[r2SCAN] wurtzite BeO (P63mc), Li on Be's site next to interstitial H, charge 0 (remark: such values missed their lab check, which had only other elements; functionals differ on Be's initial-state shifts): defect-induced change in the 1s binding energy of one beryllium atom 2.6 Å from the center of the defect (initial-state model, relative to the perfect crystal) = -0.18 eV, Be 1s BE shift vs. the defect-free crystal in the initial-state approximation (single atom 2.7 Å from the defect centre, 3rd highest in value of 3 environments at this distance) = -0.27 eV, Be 1s BE shift vs. defect-free bulk in the initial-state approximation (single atom 2.7 Å from the defect centre, 2nd highest in value of 3 environments at this distance) = 0.01 eV, initial-state Be 1s core-level binding-energy shift relative to the perfect crystal (single atom 2.7 Å from the defect center, highest value among 3 inequivalent sites at that distance) = 0.26 eV, Be 1s BE shift vs. the defect-free crystal in the initial-state approximation (single atom 2.8 Å from the defect centre, 3rd highest in value of 3 environments at this distance) = -0.27 eV, Be 1s binding-energy shift from the defect-free crystal in the initial-state approximation (average of 2 atoms 2.8 Å from the defect center, 2nd highest shift of 3 distinct groups at that distance) = -0.08 eV